Relaxed structures from a DFT study of F on S's site next to O on S's site in MoS2 (P63/mmc); 2H polytype, at the measured lattice

They can include metastable forms, forms that only their symmetry keeps from distorting, and reference structures, such as a clean host or a free molecule. Many lattices were held, and may come from another functional. Learned potentials proposed many of the starting structures, and made any amorphous part.

A supercell with the defect (1 F, 24 Mo, 1 O and 46 S atoms, charge +1), relaxed in r2SCAN:
72
Lattice="0 10.9777 0 9.507 -5.4889 0 -3.169 0 -12.324" pbc="T T T"
S 6.297 -1.812 -10.794
S -1.612 0.926 -10.795
S 1.582 0.865 -10.793
S 4.751 0.865 -10.793
S 3.166 3.63 -10.794
S -0.004 3.655 -10.796
S 6.336 3.655 -10.796
S -1.563 6.415 -10.796
S 1.62 6.421 -10.795
S 4.711 6.421 -10.795
S 0.035 9.166 -10.794
F 3.167 -1.833 -10.602
Mo 1.642 -0.956 -9.258
Mo 4.69 -0.955 -9.258
Mo 3.165 7.387 -9.258
Mo 6.298 -3.643 -9.24
Mo -0.007 1.818 -9.246
Mo 3.165 1.787 -9.241
Mo 6.338 1.819 -9.247
Mo -1.592 4.578 -9.247
Mo 1.589 4.571 -9.247
Mo 4.742 4.571 -9.247
Mo 0.033 7.335 -9.24
Mo -1.584 10.066 -9.247
O 3.167 -1.834 -8.231
S 6.28 -1.803 -7.696
S 1.584 0.844 -7.695
S 4.748 0.845 -7.696
S -1.605 0.921 -7.694
S 3.166 3.632 -7.694
S -0.004 3.656 -7.691
S 6.336 3.655 -7.691
S -1.57 6.41 -7.694
S 1.636 6.432 -7.694
S 4.695 6.433 -7.694
S 0.053 9.175 -7.696
S 6.336 -3.654 -4.639
S 1.59 -0.911 -4.632
S 4.747 -0.91 -4.636
S 7.924 -0.908 -4.638
S 0.002 1.835 -4.635
S 3.169 1.834 -4.634
S 6.338 1.835 -4.634
S 1.586 4.582 -4.633
S 4.753 4.58 -4.634
S 7.924 4.579 -4.634
S 0.004 7.326 -4.634
S 3.169 7.33 -4.632
Mo 7.922 -4.567 -3.083
Mo 3.171 -1.823 -3.074
Mo 6.338 -1.823 -3.089
Mo 1.586 0.92 -3.08
Mo 4.755 0.918 -3.081
Mo 7.924 0.92 -3.083
Mo 0 3.666 -3.082
Mo 3.17 3.665 -3.08
Mo 6.339 3.665 -3.081
Mo 1.587 6.411 -3.079
Mo 4.755 6.411 -3.082
Mo 0.003 9.155 -3.08
S 6.339 -3.648 -1.531
S 1.584 -0.908 -1.524
S 4.761 -0.911 -1.527
S 7.919 -0.911 -1.531
S -0.002 1.836 -1.529
S 3.17 1.834 -1.528
S 6.339 1.834 -1.529
S 1.584 4.579 -1.528
S 4.754 4.581 -1.528
S 7.922 4.582 -1.529
S -0.001 7.324 -1.528
S 3.172 7.323 -1.524

A supercell with the defect (1 F, 24 Mo, 1 O and 46 S atoms, charge +1), relaxed in HSE06:
72
Lattice="0 10.9777 0 9.507 -5.4889 0 -3.169 0 -12.324" pbc="T T T"
S 6.299 -1.812 -10.776
S -1.614 0.925 -10.778
S 1.578 0.866 -10.776
S 4.752 0.866 -10.776
S 3.165 3.627 -10.777
S -0.005 3.654 -10.779
S 6.335 3.654 -10.779
S -1.563 6.414 -10.778
S 1.618 6.416 -10.777
S 4.711 6.416 -10.777
S 0.031 9.166 -10.776
F 3.166 -1.834 -10.589
Mo 1.642 -0.958 -9.258
Mo 4.688 -0.957 -9.258
Mo 3.164 7.386 -9.258
Mo 6.296 -3.644 -9.239
Mo -0.01 1.818 -9.245
Mo 3.164 1.785 -9.24
Mo 6.339 1.818 -9.245
Mo -1.592 4.578 -9.246
Mo 1.588 4.569 -9.245
Mo 4.741 4.569 -9.245
Mo 0.033 7.334 -9.239
Mo -1.586 10.067 -9.246
O 3.165 -1.836 -8.246
S 6.279 -1.801 -7.712
S 1.58 0.843 -7.711
S 4.75 0.843 -7.712
S -1.608 0.921 -7.708
S 3.165 3.629 -7.708
S -0.005 3.654 -7.706
S 6.336 3.654 -7.706
S -1.569 6.41 -7.708
S 1.637 6.429 -7.71
S 4.693 6.429 -7.709
S 0.051 9.177 -7.712
S 6.337 -3.653 -4.623
S 1.59 -0.91 -4.617
S 4.749 -0.909 -4.621
S 7.925 -0.907 -4.622
S 0.002 1.836 -4.619
S 3.17 1.835 -4.619
S 6.339 1.836 -4.619
S 1.587 4.583 -4.618
S 4.754 4.581 -4.619
S 7.925 4.581 -4.619
S 0.004 7.327 -4.619
S 3.17 7.331 -4.617
Mo 7.923 -4.566 -3.084
Mo 3.172 -1.822 -3.076
Mo 6.339 -1.822 -3.089
Mo 1.586 0.921 -3.081
Mo 4.756 0.92 -3.082
Mo 7.925 0.921 -3.084
Mo 0.001 3.667 -3.083
Mo 3.171 3.666 -3.082
Mo 6.34 3.666 -3.082
Mo 1.588 6.412 -3.081
Mo 4.755 6.412 -3.083
Mo 0.003 9.156 -3.081
S 6.34 -3.648 -1.548
S 1.585 -0.907 -1.542
S 4.761 -0.909 -1.545
S 7.92 -0.909 -1.549
S -0.001 1.838 -1.546
S 3.171 1.836 -1.545
S 6.34 1.835 -1.546
S 1.585 4.58 -1.545
S 4.755 4.581 -1.546
S 7.923 4.583 -1.546
S 0.001 7.325 -1.546
S 3.173 7.325 -1.542

A supercell with the defect (1 F, 24 Mo, 1 O and 46 S atoms, charge +1), relaxed in PBEsol:
72
Lattice="0 10.9777 0 9.507 -5.4889 0 -3.169 0 -12.324" pbc="T T T"
S 6.301 -1.815 -10.789
S -1.616 0.923 -10.793
S 1.575 0.863 -10.789
S 4.754 0.864 -10.789
S 3.164 3.622 -10.792
S -0.005 3.65 -10.795
S 6.334 3.651 -10.795
S -1.562 6.411 -10.793
S 1.618 6.41 -10.79
S 4.711 6.41 -10.79
S 0.027 9.163 -10.79
F 3.166 -1.837 -10.603
Mo 1.641 -0.962 -9.259
Mo 4.688 -0.961 -9.259
Mo 3.163 7.382 -9.258
Mo 6.297 -3.649 -9.239
Mo -0.012 1.816 -9.246
Mo 3.164 1.783 -9.241
Mo 6.34 1.816 -9.247
Mo -1.59 4.575 -9.248
Mo 1.587 4.562 -9.247
Mo 4.74 4.562 -9.247
Mo 0.031 7.33 -9.239
Mo -1.589 10.063 -9.248
O 3.165 -1.839 -8.239
S 6.283 -1.804 -7.701
S 1.577 0.842 -7.701
S 4.752 0.843 -7.702
S -1.608 0.916 -7.696
S 3.164 3.625 -7.696
S -0.006 3.651 -7.693
S 6.335 3.651 -7.693
S -1.57 6.406 -7.696
S 1.635 6.42 -7.7
S 4.693 6.421 -7.699
S 0.046 9.174 -7.701
S 6.337 -3.649 -4.636
S 1.589 -0.905 -4.626
S 4.75 -0.904 -4.631
S 7.926 -0.903 -4.635
S 0.004 1.84 -4.631
S 3.17 1.839 -4.629
S 6.339 1.841 -4.631
S 1.589 4.587 -4.629
S 4.755 4.585 -4.63
S 7.925 4.584 -4.63
S 0.006 7.332 -4.63
S 3.17 7.333 -4.626
Mo 7.924 -4.562 -3.084
Mo 3.172 -1.818 -3.074
Mo 6.34 -1.818 -3.089
Mo 1.587 0.925 -3.078
Mo 4.756 0.924 -3.081
Mo 7.927 0.926 -3.084
Mo 0.003 3.671 -3.083
Mo 3.172 3.67 -3.08
Mo 6.341 3.67 -3.081
Mo 1.589 6.415 -3.077
Mo 4.756 6.415 -3.081
Mo 0.004 9.16 -3.078
S 6.341 -3.645 -1.536
S 1.586 -0.903 -1.526
S 4.761 -0.905 -1.532
S 7.922 -0.905 -1.537
S -0.001 1.842 -1.532
S 3.172 1.84 -1.53
S 6.341 1.838 -1.532
S 1.585 4.583 -1.531
S 4.756 4.585 -1.531
S 7.923 4.587 -1.532
S 0 7.329 -1.531
S 3.174 7.328 -1.527

A supercell with the defect (1 F, 24 Mo, 1 O and 46 S atoms, charge +1), relaxed in RPBE:
72
Lattice="0 10.9777 0 9.507 -5.4889 0 -3.169 0 -12.324" pbc="T T T"
S 6.303 -1.815 -10.805
S -1.613 0.922 -10.807
S 1.577 0.865 -10.804
S 4.754 0.866 -10.805
S 3.166 3.625 -10.806
S -0.004 3.651 -10.809
S 6.335 3.651 -10.809
S -1.563 6.411 -10.807
S 1.617 6.411 -10.806
S 4.713 6.411 -10.806
S 0.028 9.163 -10.806
F 3.166 -1.836 -10.636
Mo 1.635 -0.957 -9.258
Mo 4.695 -0.956 -9.258
Mo 3.164 7.375 -9.258
Mo 6.299 -3.649 -9.239
Mo -0.01 1.816 -9.245
Mo 3.165 1.785 -9.24
Mo 6.339 1.816 -9.245
Mo -1.59 4.574 -9.246
Mo 1.587 4.564 -9.245
Mo 4.742 4.565 -9.245
Mo 0.031 7.33 -9.239
Mo -1.587 10.062 -9.246
O 3.166 -1.839 -8.215
S 6.283 -1.806 -7.683
S 1.58 0.843 -7.683
S 4.751 0.844 -7.684
S -1.606 0.917 -7.679
S 3.165 3.627 -7.679
S -0.005 3.652 -7.676
S 6.336 3.651 -7.676
S -1.57 6.406 -7.679
S 1.635 6.424 -7.681
S 4.696 6.424 -7.681
S 0.048 9.172 -7.683
S 6.337 -3.649 -4.652
S 4.748 -0.907 -4.651
S 7.924 -0.904 -4.65
S 1.591 -0.907 -4.648
S 0.002 1.839 -4.647
S 3.17 1.838 -4.647
S 6.339 1.839 -4.647
S 1.587 4.585 -4.646
S 4.754 4.584 -4.647
S 7.924 4.584 -4.647
S 0.004 7.33 -4.648
S 3.17 7.335 -4.648
Mo 7.923 -4.562 -3.083
Mo 3.172 -1.819 -3.077
Mo 6.338 -1.819 -3.088
Mo 1.586 0.924 -3.081
Mo 4.755 0.922 -3.082
Mo 7.925 0.924 -3.083
Mo 0.001 3.67 -3.082
Mo 3.171 3.669 -3.081
Mo 6.34 3.669 -3.082
Mo 1.588 6.416 -3.08
Mo 4.755 6.416 -3.082
Mo 0.004 9.16 -3.082
S 6.339 -3.644 -1.518
S 1.585 -0.904 -1.513
S 4.761 -0.907 -1.514
S 7.919 -0.907 -1.518
S -0.001 1.84 -1.517
S 3.171 1.838 -1.516
S 6.34 1.837 -1.517
S 1.585 4.584 -1.516
S 4.755 4.585 -1.517
S 7.923 4.585 -1.517
S 0.001 7.328 -1.517
S 3.172 7.328 -1.513
